DFT results

MACE-MPA-0 (machine-learned potential) run on Ni1 Ta2 V3 (R-3m, rhombohedral) finished: elastic stiffness constant C44 = 75.71 GPa, Poisson's ratio (Voigt–Reuss–Hill average) = 0.324, longitudinal sound speed in the polycrystalline material = 5.263 km s⁻¹, speed of sound (shear waves, polycrystal) = 2.687 km s⁻¹, Θ_D (elastic) = 365.7 K
PET-OMAD-S (machine-learned potential) run on La1 Lu1 P1 S1 (R3m, rhombohedral) finished: elastic stiffness constant C44 = 57.79 GPa, Poisson's ratio (Voigt–Reuss–Hill average) = 0.325, longitudinal sound speed in the polycrystalline material = 4.226 km s⁻¹, speed of sound (shear waves, polycrystal) = 2.154 km s⁻¹, Θ_D (elastic) = 253.9 K
MACE-MPA-0 (machine-learned potential) run on Pd2 Pt1 Zr1 (P4/mmm, tetragonal) finished: elastic stiffness constant C44 = 98.25 GPa, Poisson's ratio (Voigt–Reuss–Hill average) = 0.307, longitudinal sound speed in the polycrystalline material = 5.135 km s⁻¹, speed of sound (shear waves, polycrystal) = 2.710 km s⁻¹, Θ_D (elastic) = 354.5 K
PET-OMat-S (machine-learned potential) run on C4 Ge1 Si4 Sn1 (P3m1, trigonal) finished: elastic stiffness constant C44 = 62.95 GPa, Poisson's ratio (Voigt–Reuss–Hill average) = 0.320, longitudinal sound speed in the polycrystalline material = 6.989 km s⁻¹, speed of sound (shear waves, polycrystal) = 3.594 km s⁻¹, Θ_D (elastic) = 505.0 K
SevenNet-l3i5 (machine-learned potential) run on Cd2 Ge1 Te4 (I-4, tetragonal) finished: elastic stiffness constant C44 = 15.29 GPa, Poisson's ratio (Voigt–Reuss–Hill average) = 0.280, longitudinal sound speed in the polycrystalline material = 2.650 km s⁻¹, speed of sound (shear waves, polycrystal) = 1.465 km s⁻¹, Θ_D (elastic) = 148.9 K
SevenNet-l3i5 (machine-learned potential) run on Al3 Pd2 Sr1 (P6/mmm, hexagonal) finished: elastic stiffness constant C44 = 34.37 GPa, Poisson's ratio (Voigt–Reuss–Hill average) = 0.351, longitudinal sound speed in the polycrystalline material = 4.694 km s⁻¹, speed of sound (shear waves, polycrystal) = 2.248 km s⁻¹, Θ_D (elastic) = 280.2 K
PET-OMat-S (machine-learned potential) run on Cl4 Cs2 Sr1 (I4/mmm, tetragonal) finished: elastic stiffness constant C44 = 5.24 GPa, Poisson's ratio (Voigt–Reuss–Hill average) = 0.295, longitudinal sound speed in the polycrystalline material = 3.024 km s⁻¹, speed of sound (shear waves, polycrystal) = 1.630 km s⁻¹, Θ_D (elastic) = 157.4 K
PET-OMat-S (machine-learned potential) run on Au1 In5 S4 Se4 (P-42m, tetragonal) finished: elastic stiffness constant C44 = 13.66 GPa, Poisson's ratio (Voigt–Reuss–Hill average) = 0.289, longitudinal sound speed in the polycrystalline material = 2.906 km s⁻¹, speed of sound (shear waves, polycrystal) = 1.583 km s⁻¹, Θ_D (elastic) = 172.2 K
PBEsol run on Hg1 Na1 Sb1 Te4 (I-4, tetragonal) finished: elastic stiffness constant C44 = 2.49 GPa
PET-OMat-S (machine-learned potential) run on Ag1 Rb1 Se1 (P4/nmm, tetragonal) finished: elastic stiffness constant C44 = 11.38 GPa, Poisson's ratio (Voigt–Reuss–Hill average) = 0.279, longitudinal sound speed in the polycrystalline material = 2.751 km s⁻¹, speed of sound (shear waves, polycrystal) = 1.522 km s⁻¹, Θ_D (elastic) = 164.2 K
PET-OMat-S (machine-learned potential) run on GdSH (P63/mmc) finished: elastic stiffness constant C44 = 55.56 GPa, Poisson's ratio (Voigt–Reuss–Hill average) = 0.230, longitudinal sound speed in the polycrystalline material = 5.096 km s⁻¹, speed of sound (shear waves, polycrystal) = 3.018 km s⁻¹, Θ_D (elastic) = 397.6 K
PET-OMat-S (machine-learned potential) run on Hf1 N1 Ta2 (P4/nmm, tetragonal) finished: elastic stiffness constant C44 = 89.55 GPa, Poisson's ratio (Voigt–Reuss–Hill average) = 0.321, longitudinal sound speed in the polycrystalline material = 4.564 km s⁻¹, speed of sound (shear waves, polycrystal) = 2.341 km s⁻¹, Θ_D (elastic) = 315.1 K
LDA run on As1 Ca4 Cl1 Se2 (I4/mmm, tetragonal) finished: elastic stiffness constant C44 = 26.93 GPa, frequency of the highest optical mode at Γ in the computed cell = 229.9 cm⁻¹, Poisson's ratio (Voigt–Reuss–Hill average) = 0.220, longitudinal sound speed in the polycrystalline material = 5.169 km s⁻¹, speed of sound (shear waves, polycrystal) = 3.097 km s⁻¹, Θ_D (elastic) = 351.4 K
SevenNet-0 (machine-learned potential) run on Sc3CoPt2 (P4/mmm) finished: elastic stiffness constant C44 = 23.04 GPa, Poisson's ratio (Voigt–Reuss–Hill average) = 0.444
PBEsol run on MgYPd2 (Fm-3m) finished: elastic stiffness constant C44 = 30.02 GPa, Poisson's ratio (Voigt–Reuss–Hill average) = 0.384, longitudinal sound speed in the polycrystalline material = 4.259 km s⁻¹, speed of sound (shear waves, polycrystal) = 1.850 km s⁻¹, Θ_D (elastic) = 235.4 K
PET-OMat-S+D3(BJ) (machine-learned potential) run on Mg4 S7 Se1 Zn4 (P3m1, trigonal) finished: elastic stiffness constant C44 = 15.80 GPa, Poisson's ratio (Voigt–Reuss–Hill average) = 0.351, longitudinal sound speed in the polycrystalline material = 5.362 km s⁻¹, speed of sound (shear waves, polycrystal) = 2.571 km s⁻¹, Θ_D (elastic) = 310.9 K
CHGNet 0.3.0 (machine-learned potential) run on Lu1 O8 Sc1 V2 (I-4m2, tetragonal) finished: elastic stiffness constant C44 = 24.44 GPa, Poisson's ratio (Voigt–Reuss–Hill average) = 0.377, longitudinal sound speed in the polycrystalline material = 6.094 km s⁻¹, speed of sound (shear waves, polycrystal) = 2.707 km s⁻¹, Θ_D (elastic) = 390.3 K
PBEsol run on Fe1 Ga1 Sn1 (F-43m, cubic) (remark: not the ground state; doubtful) finished: elastic stiffness constant C44 = 42.92 GPa, Poisson's ratio (Voigt–Reuss–Hill average) = 0.341, longitudinal sound speed in the polycrystalline material = 4.707 km s⁻¹, speed of sound (shear waves, polycrystal) = 2.314 km s⁻¹, Θ_D (elastic) = 301.2 K
MACE-MPA-0 (machine-learned potential) run on Si5 Zr3 (P-62m, hexagonal) finished: elastic stiffness constant C44 = 106.6 GPa, Poisson's ratio (Voigt–Reuss–Hill average) = 0.249, longitudinal sound speed in the polycrystalline material = 7.167 km s⁻¹, speed of sound (shear waves, polycrystal) = 4.141 km s⁻¹, Θ_D (elastic) = 535.5 K
PET-MAD-S 1.6 (machine-learned potential) run on RbLiTeCl6 (P312) finished: elastic stiffness constant C44 = 7.57 GPa, Poisson's ratio (Voigt–Reuss–Hill average) = 0.296, longitudinal sound speed in the polycrystalline material = 3.017 km s⁻¹, speed of sound (shear waves, polycrystal) = 1.624 km s⁻¹, Θ_D (elastic) = 171.3 K
PET-OMat-S (machine-learned potential) run on LaTi2Zn (P4mm) finished: elastic stiffness constant C44 = 30.10 GPa, Poisson's ratio (Voigt–Reuss–Hill average) = 0.328, longitudinal sound speed in the polycrystalline material = 4.095 km s⁻¹, speed of sound (shear waves, polycrystal) = 2.073 km s⁻¹, Θ_D (elastic) = 250.6 K
PET-OMAD-S (machine-learned potential) run on Ga2Al2BSb5 (R3m) finished: elastic stiffness constant C44 = 25.19 GPa, Poisson's ratio (Voigt–Reuss–Hill average) = 0.280, Vickers hardness predicted by an empirical model = 4.289 GPa, longitudinal sound speed in the polycrystalline material = 4.273 km s⁻¹, speed of sound (shear waves, polycrystal) = 2.361 km s⁻¹, Θ_D (elastic) = 262.8 K
PET-MAD-S 1.6 (machine-learned potential) run on Ba2 Pb2 Rh1 Ru1 (P-4m2, tetragonal) finished: elastic stiffness constant C44 = 15.03 GPa, Poisson's ratio (Voigt–Reuss–Hill average) = 0.271, longitudinal sound speed in the polycrystalline material = 2.733 km s⁻¹, speed of sound (shear waves, polycrystal) = 1.533 km s⁻¹, Θ_D (elastic) = 163.9 K
MACE-MPA-0 (machine-learned potential) run on Co2AgSn4 (R-3m) finished: elastic stiffness constant C44 = 37.73 GPa, Poisson's ratio (Voigt–Reuss–Hill average) = 0.304, longitudinal sound speed in the polycrystalline material = 4.030 km s⁻¹, speed of sound (shear waves, polycrystal) = 2.137 km s⁻¹, Θ_D (elastic) = 261.8 K